Within PBE0@PBE, HfSn3O8 (P2/m, monoclinic) is found to have a calculated Eg^dir of 4.106 eV.

CsCl-type CsBr (Pm-3m, cubic) was studied in GW (G0W0 from PBE), where its calculated Eg^dir equals 6.914 eV. In the lab, CsBr (Pm-3m) shows a band gap of 7.3 eV.

ZnCdSn2O6 (R3, rhombohedral) (at 10 GPa) was studied in PBE0@PBE, where its calculated band gap Eg equals 3.9 eV.

Within GW (G0W0 from PBE), ScTaO4 (P21, monoclinic) (+1% uniaxial strain along [100]) is found to have a calculated band gap Eg of 4.5 eV.